Computed values

[ωB97M-V//r²SCAN+rVV10] amorphous HfO₂ film surface with an areal OH density of 6.7/nm², H2O adsorbed on a full inhibitor layer of 1-hexyne (bound by BuCCH + OH* → C6H9* + H2O; 5.0 per nm²), 1.19 nm² supercell (remark: r2SCAN+rVV10 missed its lab check on layers' densities and losses; one patch of a glass that a learned potential made; the reference surface relaxed to a lower form): molecular adsorption energy, E(surface + molecule) − E(surface) − E(molecule) = -0.92 eV
[optB88-vdW//r²SCAN+rVV10] (2×2) oxygen-covered Ru(0001) surface (¼ ML in threefold hcp sites), MoCl5 adsorbed on a full inhibitor layer of (dimethylamino)trimethylsilane (bound by SiMe3(NMe2) → SiC3H9* + C2H6N*; 1.1 per nm²), less one molecule per cell,, 1.76 nm² supercell (remark: not checked against measurements): molecular adsorption energy, E(surface + molecule) − E(surface) − E(molecule) = -3.97 eV
[HSE06-D3(BJ)//r²SCAN+rVV10] methyl-functionalized amorphous SiO₂ (model of SiOCH) with 2.8 Si-CH₃/nm² and 1.4 OH/nm², bis(hexafluoroacetylacetonato)copper adsorbed, 2.90 nm² supercell (remark: not checked against measurements; one patch of a glass that a learned potential made; the slab may have a lower form): molecular adsorption energy, E(surface + molecule) − E(surface) − E(molecule) = -1.15 eV
[r²SCAN+rVV10] bare TiN(100) surface, Mo(CO)6 adsorbed on a full inhibitor layer of trimethoxy(phenyl)silane (bound by SiPh(OMe)3 → SiC8H11O2* + CH3O*; 1.1 per nm²), 1.78 nm² supercell (remark: not checked against measurements): molecular adsorption energy, E(surface + molecule) − E(surface) − E(molecule) = -1.09 eV
[optB88-vdW//r²SCAN+rVV10] clean W(110), H2 adsorbed on a full inhibitor layer of HCOOH (bound by HCOOH → CHO2* + ½ H2; 7.4 per nm²), 1.48 nm² supercell (remark: r2SCAN+rVV10 missed its lab check on layers' densities and losses): molecular adsorption energy, E(surface + molecule) − E(surface) − E(molecule) = -0.12 eV
[r²SCAN+rVV10] clean Cu(111), bis(hexafluoroacetylacetonato)copper adsorbed on a full inhibitor layer of butanethiol (bound by BuSH → C4H9S* + ½ H2; 6.1 per nm²), 1.48 nm² supercell (remark: not checked against measurements): molecular adsorption energy, E(surface + molecule) − E(surface) − E(molecule) = -1.05 eV